DFT results

We ran r²SCAN on a near-interface O vacancy with 2 N substituted for 2 O beside it, for amorphous HfO₂ on amorphous In₂O₃ (1.0 Å from interface 1 on the amorphous HfO₂ side) (remark: one site in one model; a lower structure may be missing; involves a charge at which two N have bonded as N2 or its anion; the defect moves or rebonds away from this site; an unsure charge correction; its depth differs with its charge; not checked against measurements) and found that its ΔE of passivation exchanging atoms with molecular N₂ and O₂ (negative means exothermic), E_F = midgap of amorphous In₂O₃ is 2.65 eV.